| crystal | space group | system | theory | remark | E_step per period (μ halfway between the pure-element limits) [meV] | E_step per unit length (μ midway between the pure-element limits) [meV/Å] | formation energy per step period at the chemical potential of elemental ruthenium [meV] | formation energy per step period at the chemical potential of elemental aluminum [meV] |
|---|---|---|---|---|---|---|---|---|
| RuAl | Pm-3m | step along [011] on the Al-ended (100) surface, unreconstructed, one layer high, from the vicinal (3 -1 1) surface with terraces 6.3 Å wide, second lowest-energy edge termination in PBEsol at midway chemical potentials, whose least coordinated atom is Al with 4 neighbours, with 1 more Al atom per period than the crystal and its terraces would have | DFT (PBEsol) | the same calculation in r2SCAN+rVV10 missed its lab check | 1907 | 453.0 | 2522 | 1293 |